With HSE06 ΔSCF on r2SCAN+rVV10 geometries, we obtain for a surface Ti atom (bonded to 5 O, and to F of the adsorbate; 0.7 Å below the adsorbate-free surface's top heavy atom) beside intact adsorbed XeF2 on bare anatase TiO2(101) (coverage 0.86 per nm²) (remark: its lab check passed, but had no case like this; its calibration, in a metal, may not carry over; at best metastable, as a reacted form is lower; less sure for a transition metal in a compound) a Ti 2p3/2 BE (vs. E$_{vac}$ of the adsorbate-free surface, one-point calibration to experiment) of 463.73 eV.